Computed values

Formula & Space group & Case & Functional & Remark & Result & lab value \\
\hline
Cu2MnSiSe4 & I-42m & - & r2SCANh & - & theoretical largest gap near E_F 1.702 eV; theoretical HOMO-LUMO gap 1.702 eV; maximum site-projected spin moment 4.503 Bohr magnetons & - \\
AgSn2Se3 & Immm & (010) surface, 8.6 Å film & DFT-r2SCAN & - & D(E) averaged from about 0.2 eV below to about 0.2 eV above E_F 0.392 states/eV per atom & - \\
Co₂Ge (dicobalt germanide) & Pnma, #62 & (100) surface, 7.4 Å film & DFT-r2SCAN & - & average nearest-neighbour interatomic distance 2.357 Å; distance between the top and bottom atomic planes of the slab 6.487 Å; shortest interatomic distance 2.305 Å & - \\
BeZn3Te4 & I-42m & Bi substituting for Te, 1 in 16 & DFT-HSE06 & doubtful: it includes the strain energy of another functional's geometry & substitution energy E_sub 2.30 eV & - \\
CsCl-type NiMn & - & - & rMS-RPBEl & - & theoretical E_gap 0.00 eV & NiMn (L1_0, P4/mmm): band gap 0 eV (a metal, no gap) \\
Pb4Cd3Te3Se4 & Cm & - & DFT-r2SCAN & - & average electron effective mass 0.28 m₀ & - \\
Sc₄Rh₂Ga (0001) surface & R3̄m, #166 & 21.8 Å film & HISS & - & work function φ 2.75 eV & - \\
MoNi2Cu & P4/mmm & - & SevenNet-0 (machine-learned potential) & doubtful: it relaxed to a cell whose proportions differ from the given one's by over 8% & C44 128.6 GPa; polycrystalline Poisson's ratio ν (Hill average) 0.370; aggregate compressional wave velocity V_P 6.159 km/s; shear sound speed (polycrystalline) 2.800 km/s; elastic-constant Debye temperature T_D 406.6 K & - \\
Hf₄RhAu & P4/mmm, #123 & titanium on the hafnium site (13-fold site), 1 in 16 & r2SCAN+SOC & doubtful: it includes the strain energy of another functional's geometry & substitution energy E_sub 0.20 eV & - \\
CaSn2 & R-3m & - & DFT-PBEsol & without LO-TO splitting & highest Γ-point phonon frequency 188 cm⁻¹ & - \\
CsAuClF2 & C2/m & (100) surface, 9.4 Å film & WC & - & VBM depth below vacuum 5.73 eV & - \\
LaFeAl₂O₆ & R3, #146 & - & PET-OMat-S (machine-learned potential) & not the ground state & bulk elastic modulus 174 GPa & - \\
Cs₄Sn₃PbBr₁₂ & I4/m, #87 & - & DFT (LDA) & - & hole conductivity effective mass (directional harmonic mean) 0.113 m₀ & - \\
YAuO2 & P63/mmc & neutral O interstitial, 32-atom cell, from the pure elements & BLYP & doubtful: it includes the strain energy of another functional's geometry & defect formation enthalpy ΔH_f 0.27 eV & - \\
BaMgAsH & P4/nmm, #129 & - & PET-OMat-S (machine-learned potential) & - & bulk elastic modulus 37 GPa & - \\
ZnWF6 & R-3 & neutral W vacancy, 32-atom cell, from the pure elements & r2SCAN+SOC & - & defect formation enthalpy ΔH_f 2.24 eV & - \\
SrN (strontium mononitride) & C2/m, #12 & (010) surface, 9.3 Å film & r2SCAN+rVV10 & - & E_surf 0.96 J/m2 & - \\
Fe₂Pt₂PdNi₂ (100) surface & C2/m, #12 & 8.1 Å film & r2SCAN+rVV10 & - & work function φ 4.61 eV & - \\
Cd₂SnS₂Se (112̄0) surface & P3m1, #156 & 7.9 Å film & WC & - & VBM depth below vacuum 4.59 eV & - \\
WCr & - & thin (001)-oriented layer, about 12 Å thick, with Ta for the outermost W & HISS & - & theoretical E_gap 0.00 eV & - \\
Zr₂Pd₂Au (001) surface & Cmcm, #63 & 7.3 Å film & DFT-PBEsol & - & work function φ 4.07 eV & - \\
ordered Sn₀.₁₂₅Ge₀.₂₅Si₀.₆₂₅ & Pm, #6 & carbon on the germanium site (next to 3 Si and 1 Sn), 1 in 8 & HISS & - & theoretical largest gap near E_F 0.835 eV; theoretical HOMO-LUMO gap 0.835 eV & - \\
GaAlPSb & P2/m, #10 & neutral gallium-on-phosphorus antisite, 32-atom cell & DFT-r2SCAN & - & mean radial displacement of the defect's first coordination shell (positive outward) 0.047 Å; largest host-atom relaxation distance 0.134 Å & - \\
MoO3-II & P21/m & - & r2SCAN50 & - & theoretical largest gap near E_F 6.375 eV; theoretical HOMO-LUMO gap 6.375 eV & MoO3 (Pnma): band gap 2.9 eV (direct) \\